DFT results

A surface Cu atom (bonded to 9 Cu, and to Cl of the adsorbate; level with the adsorbate-free surface's top heavy atom; one of 3 alike) beside reacted SiCl2 (split into ClSi (on Cu) and Cl (on Cu)) on clean (111) surface of copper (adsorbate coverage of 1.14 per nm²) was studied in r²SCAN ΔSCF on r²SCAN+rVV10 geometries (remark: its lab check passed, but had no case like this; other products may be lower), where its Cu 2p3/2 core-electron binding energy (CEBE) from E_F on a scale anchored to one measured line equals 932.56 eV, its ΔBE(Cu 2p3/2) vs. the substrate peak equals -0.24 eV, its Cu 2p3/2 CLS in the initial-state approximation, relative to the substrate peak equals -0.34 eV and its final-state contribution to the Cu 2p3/2 core-level shift relative to the substrate peak equals 0.10 eV.